DFT results

When an O atom (bonded to 1 In and 3 Zn; 3.17 Å from the defect) at an O vacancy (charge 0; the missing O was bonded to 3 In and 1 Zn; nearest metals Zn at 1.9 Å, In at 2.1 Å, In at 2.2 Å, In at 2.7 Å and Zn at 3.3 Å) in amorphous InZnO_x (In/Zn = 1/1) is calculated with DFT-r2SCAN (remark: such values missed their lab check; a learned potential made the glass; the structure isn't a minimum in HSE06; it may ionize in a larger cell), the NQCC C_Q for ¹⁷O is -1.77 MHz and the quadrupolar asymmetry parameter η_Q is 0.50.
We ran r2SCAN ΔSCF on r2SCAN+rVV10 geometries on an N atom (in C2H11AlHfN3; bonded to 2 H and Hf; accepting an H bond from N) of the adsorbed product of the step Hf-N-H* + AlMe3 → Hf-N-AlMe2* + CH4 (earlier: HfCl4 binds at N-H and loses Cl as HCl, then NH3 replaces the grafted group's Cl with NH2, releasing HCl (three times)) on NH₂/NH-terminated β-Si₃N₄(0001) with 6.0 NH₂ nm⁻² and 6.0 NH nm⁻² (adsorbed at a surface density of 0.67 × 10¹⁴ per cm²) (remark: not checked against measurements; the product may have lower forms) and found that its N 1s BE shift from N with 3 bonded H neighbors in NH₃ vapor is -4.83 eV, its initial-state term of ΔE_B(N 1s) relative to N attached to 3 H in NH₃ gas is -2.20 eV and its N 1s core-level shift minus its initial-state part, relative to N bonded to 3 H in gas-phase NH₃ is -2.63 eV.
We ran binary-encounter-Bethe (BEB) theory on Hartree-Fock orbitals with an ωB97M-V threshold on gaseous SiF(OEt) (name: ethoxofluorosilicon) (remark: not checked against measurements) and found that its total cross section for ionization by electron impact at 100 eV is 9.98 Å², its total cross section for ionization by electron impact at 200 eV is 8.26 Å², its total cross section for ionization by electron impact at 500 eV is 5.01 Å² and its total cross section for ionization by electron impact at 1000 eV is 3.08 Å².
We ran LAK + Boltzmann transport with a constant mean free path on C15 Ni₂Y (after r2SCAN structural relaxation) (remark: the same calculation in r2SCAN missed its lab check; the mean Hall coefficient's sign depends on the scattering that is assumed) and found that its Hall carrier density at 295 K from the absolute value of the average Hall coefficient is 3.39 ×10²² cm⁻³ and its Hall mobility per nm of mean free path at 295 K is 0.832 cm² V⁻¹ s⁻¹.